crystal; space group; system; method; remark; energy of substitution [eV]
Cu2NiBa; R-3m; Pd substitutional on Cu (Pd(Cu)), site fraction 1/16; PBEsol; -; -0.67
Al2Ta5TiC4; P-3m1; vanadium substitutional on Ta (site 2 of 3), site fraction 1/20; r2SCAN+SOC; doubtful: it includes the strain energy of another functional's geometry; 0.25
NiSi2; Fm-3m; Cu substituting for Si, 1 in 32; BEEF-vdW; -; -0.65
ScAg2In4; P4/mmm; Zn substituting for In, 1 in 16; PBEsol; -; 0.25
InY2N; R-3m; C substitutional on N (C(N)), site fraction 1/7; PBEsol; -; 2.62
NbSc2LiN4; Fmm2; C substitutional on N (C(N)) (next to 1 Li, 1 Nb and 4 Sc), site fraction 1/16; rVV10; doubtful: it includes the strain energy of another functional's geometry; 3.79
NiTi3S6; P-31c; Hf substitutional on Ti (Hf(Ti)) (site 2 of 2), site fraction 1/12; PBEsol; -; -0.21
cubic ZrC; -; Pb substitutional on Zr (Pb(Zr)), site fraction 1/16; optB88-vdW; doubtful: it includes the strain energy of another functional's geometry; 7.76
Al2GaIn4P7; Imm2; S substitutional on P (S(P)) (site 3 of 7), site fraction 1/14; r²SCAN; -; 0.46
Sn4AgIr3Sr2; P-4m2; Cd substitutional on Ag (Cd(Ag)), site fraction 1/4; r²SCAN; -; 0.21
RuMoHf2; P4/mmm; Ni substitutional on Ru (Ni(Ru)), site fraction 1/8; PET-OMat-S (machine-learned potential); -; 0.53
In4Al2N5P; P3m1; C substituting for N (site 5 of 5), 1 in 15; r²SCAN; -; 2.66
Pd5YSi; P4/mmm; Au substitutional on Pd (Au(Pd)) (12-fold site), site fraction 1/20; r2SCAN+rVV10; -; 0.37
Sc4SiS3; I4/mmm; Se substitutional on S (Se(S)) (site 1 of 2), site fraction 1/12; PBEsol; -; 0.67
Mn2CdBr6; -; Se substitutional on Br (Se(Br)) in a sheet, site fraction 1/24; MACE-MPA-0 (machine-learned potential); -; 0.98
Pd5Ti3; P4/mmm; Nb substitutional on Pd (Nb(Pd)) (next to 9 Pd and 5 Ti), site fraction 1/20; r2SCAN+SOC; doubtful: it includes the strain energy of another functional's geometry; 2.06
hexagonal BiPO4; P3_121; Sb substitutional on P (Sb(P)), site fraction 1/6; HSE06; doubtful: it includes the strain energy of another functional's geometry; 5.49
IrTa; I4_1/amd; Nb substitutional on Ta (Nb(Ta)), site fraction 1/18; HSE06; -; 0.17
L10 FeNi; P4/mmm; Nb substitutional on Fe (Nb(Fe)), site fraction 1/16; PET-OMat-S (machine-learned potential); -; 0.00
Pd3HfTe7Se; P3m1; Br substitutional on Te (Br(Te)) (site 2 of 7), site fraction 1/21; r²SCAN; doubtful: it includes the strain energy of another functional's geometry; -0.53
Tl9GdTe6; I4/m; Zn substitutional on Tl (Zn(Tl)) (9-fold site), site fraction 1/18; r²SCAN; doubtful; 1.00
MoSi2-type Ti2Pd; I4/mmm; Na substituting for Ti, 1 in 18; PBEsol; doubtful; 2.80
TiPtAl5; P4/mmm; Ge substituting for Al (12-fold site), 1 in 20; r²SCAN; -; 0.77
rocksalt MgSe; -; Ga substitutional on Mg (Ga(Mg)), site fraction 1/16; PET-OMAD-S (machine-learned potential); -; 2.23